Q: What does r²SCAN+rVV10 give for initially bare MgO(100), after replacing 0.7 O per nm² by 2 F each (1.41 nm² cell) (remark: from a provisional projection)?
A: The arithmetic mean of the F-Mg ICOHP over added F atoms bonded to 2 Mg is -1.28 eV and the mean ICOBI per F–Mg bond, added F with 2 Mg neighbours is 0.13.